[GGA-PBEsol] Ag2TaW (Imm2), at 3 GPa: density of states within about 0.2 eV of the Fermi level = 0.948 states/eV per atom, mean Fermi velocity = 2.753 10⁵ m/s
[GGA-PBEsol] ordered Cd0.2Hg0.2Zn0.6Te (Cm), +3% uniaxial strain along [001], other dimensions held: calculated smallest direct gap = 0.407 eV
[PBE+D3(BJ)] MoSnSSe3 (P3m1): volume = 21.4 Å³/atom
[GGA-PBEsol] half-Heusler NiMnSb: net moment = 1.33 μB/atom; vs experimental value: saturation moment per atom = 1.31 μB (cubic)